Simulation summary

Crystal  Space group  Case  Method  Remark  Result
diamond cubic Si  Fd-3m  substitutional N impurity paired with a substitutional Zn impurity, charge 0, spin 1/2, about Cs symmetry, nucleus: Si with 4 Si at 2.36 to 2.38 Å, 3.86 Å from the atom with the most spin, mean of 2 alike  r2SCAN on HSE06 geometries  -  net spin on the atom (in its Voronoi cell) 0.029 electrons
atomic Cl adsorbed on bare NiO(100)  -  coverage 0.73 per nm²  r2SCAN+rVV10  not checked against measurements; no Hubbard U  adsorption energy (negative if bound) -2.33 eV; adsorption energy (against half a free Cl2 molecule) -1.02 eV
an adlayer of NH2 on Ir(211)  -  1.09 nm² cell  rev-vdW-DF2  -  work function (12.8 per nm²) 2.84 eV; mean Bader charge per adsorbate (12.8 per nm²) -0.30 e
o-ZrO2 (Pca2₁, polar)  -  (111) film, biaxial strain ε = +3%, uniform switching, oxygen passing through the cation planes via the Pbcm structure  HSE06 on r2SCAN+rVV10 geometries  -  theoretical band gap (at the transition state) 5.36 eV
amorphous InGaZnO4 (cooled at 270 K/ps)  -  In atom (bonded to 6 O; 2.59 Å from the defect) at interstitial H (charge -1; as a hydroxyl; nearest metals In at 2.6 Å, In at 2.7 Å, Ga at 2.8 Å, In at 2.8 Å and In at 3.0 Å)  LAK on r2SCAN geometries  such values missed their lab check, which had only other elements; a learned potential made the glass; metals trap two of the electrons, and in HSE06 such forms are almost never as stable as charge +1; includes a lasting rearrangement of the glass  quadrupole coupling C_Q of ¹¹⁵In -182 MHz
the reaction Al(C2H5)2(Cp)* → Al(C2H5)(Cp)* + C2H5* on Al/Ni-terminated NiAl(110)  -  -  harmonic transition-state theory on RPBE//rev-vdW-DF2  -  log10 of the backward rate constant in s⁻¹ (300 °C, per site at unit coverages) 8.3; log10 of the reaction probability per collision from the gas (300 °C) -11.7
CH2CH(CH)O/Pt(111) adsorption system  -  -  RPBE//rev-vdW-DF2  the same calculation in rev-vdW-DF2 missed its lab check; some starts fell apart, so it may be short-lived  formation energy (against CH4(g), H2O(g) and H2(g)) 5.58 eV
NH* → H* + N* on NH-precovered Ru(0001) (9.8 NH/nm²)  -  supercell area of 1.02 nm²  rev-vdW-DF2  the layer rearranges into a higher form than its reference, and a lower one may exist  N-H distance in the transition state (breaking bond) 1.56 Å; magnitude of the transition state's imaginary frequency (rigid slab) 989 cm-1; net Bader charge on the adsorbate in the transition state -0.76 e; zero-point correction to the forward barrier -0.17 eV
clean W(110) surface  -  O atom (in ClMoO2; bonded to Mo, and to 2 W of the surface) of the adsorbed product of the step MoO2Cl2 → MoO2Cl* + Cl*, adsorption density 0.88 nm⁻²  r2SCAN ΔSCF on r2SCAN+rVV10 geometries  not checked against measurements; the product may have lower forms  core-level O 1s binding-energy shift (relative to O bonded to Mo in gaseous MoO2Cl2, after adding the adsorbate-free surface's work function) -2.88 eV; initial-state part of the O 1s shift (relative to O bonded to Mo in gaseous MoO2Cl2, after adding the adsorbate-free surface's work function) -0.02 eV; final-state (screening) part of the O 1s shift (relative to O bonded to Mo in gaseous MoO2Cl2, after adding the adsorbate-free surface's work function) -2.86 eV
gas-phase dissociative electron attachment e⁻ + AlMe2(OMe) → AlMe2 + OCH3⁻  -  -  ωB97M-V//ωB97X-D3(BJ)  not checked against measurements  thermochemical threshold energy at 0 K 3.58 eV
NH2N/Rh(211) adsorption system  -  -  r2SCAN+rVV10//rev-vdW-DF2  the same calculation in rev-vdW-DF2 missed its lab check; the slab's lower magnetic state isn't used  formation energy (against NH3(g) and H2(g)) 1.00 eV
ZnO(0001) (wurtzite, hydroxylated, bridging OH 5.6/nm²)  -  reaction MoO2Cl2 → MoO2Cl* + Cl*, 1.08 nm² supercell, gas pressure 10 Pa  transition-state theory on optB88-vdW//r2SCAN+rVV10  r2SCAN+rVV10 missed its lab check on sticking probabilities; a higher saddle may lie on the way; a lower path may exist; includes a rearrangement of the surface; other bonds change too; the polar slab has an unscreened field  Arrhenius activation energy of the reaction from the adsorbed state (250 °C) 0.20 eV; log10 of the rate constant of the reaction from the adsorbed state in s⁻¹ (250 °C) 10.8; log10 of the forward rate per site in s⁻¹, ignoring the reverse reaction (250 °C) 4.2
dissociation of adsorbed Ta(HCl)NCl2 to adsorbed TaNCl2 and HCl on N-terminated ε-TaN(10-11)  -  -  harmonic transition-state theory on r2SCAN+rVV10//rev-vdW-DF2  the same calculation in rev-vdW-DF2 missed its lab check on barriers; freeing the products takes more than this barrier; no saddle was found on the path; a reactant or product has no intact minimum  log10 of the forward rate constant in s⁻¹ (200 °C) 12.9; log10 of the forward rate constant in s⁻¹ (300 °C) 13.0; log10 of the forward rate constant in s⁻¹ (400 °C) 13.1
Si2Cl6 adsorbed on bare Cu(111)  -  coverage 1.14 per nm², intact  r2SCAN+rVV10  at best metastable, as a reacted form is lower in r2SCAN+rVV10  deformation energy of the surface 0.01 eV; deformation energy of the adsorbate 0.08 eV; interaction energy of the deformed adsorbate and surface -0.73 eV; nonlocal dispersion term of the adsorption energy -0.59 eV
bare TiN(100)  -  reaction [C2H6N]* + Ru(PhEt)(Et-chd) → [C2H6N]Ru(PhEt)* + Et-chd (Ru(PhEt)(Et-chd) = (1-ethyl-1,4-cyclohexadiene)(ethylbenzene)ruthenium) at a full inhibitor layer of bis(dimethylamino)dimethylsilane (bound by SiMe2(NMe2)2 → SiC4H12N* + C2H6N*; 1.1 per nm²), less one molecule per cell,, 1.78 nm² cell, gas at 10 Pa  transition-state theory on r2SCAN+rVV10  not checked against measurements; from a constrained structure, not a true saddle; its electronic state is in doubt; with estimated vibrations  log10 of the prefactor of the reaction from the adsorbed state in s⁻¹ (250 °C) 13.1; log10 of the rate constant of the reaction from the adsorbed state in s⁻¹ (250 °C) -23.4
the aqueous equilibrium [Fe(H2O)6]³⁺ + C3H6NO2⁻ ⇌ [Fe(C3H7NO2)(OH)(H2O)4]²⁺ + H2O  -  ligand, in any protonation state: β-alaninate  ωB97M-V/SMD//B3LYP-D4 with no outer waters  this method missed its lab check; the method's mean absolute error on like measurements is 8.1 log units  log10 of the binding constant at 25 °C 24.9; standard Gibbs energy of reaction at 25 °C -141.9 kJ/mol